Calculated properties

We ran DFT (r2SCAN) on the O(N) defect in trigonal Hf3GeCN (P-3m1, trigonal) (25% O doping) and found that its a-axis lattice constant is 3.249 Å, its c-axis lattice parameter is 18.83 Å, its ⟨dNN⟩ (dopant site, 6-fold coordination) is 2.329 Å and its lattice volume change on a per-atom basis is 0.250 %.
When Ba substituting for K in K2ScRuO6 (Fm-3m) (1 in 8) is calculated with DFT (LDA), the DOS near EF (about ±0.4 eV) is 0.411 states/eV per atom.
We ran DFT-PBEsol on the (100) surface of Mg3Rh2Zn4 (C2/m) (4.2 Å film) and found that its electron work function is 4.04 eV.
We ran MACE-MPA-0 (machine-learned potential) on the (100) surface plane of orthorhombic Ta2Pd (Fmmm, orthorhombic) (thickness t = 12.7 Å) and found that its surface formation energy is 2.36 J m-2.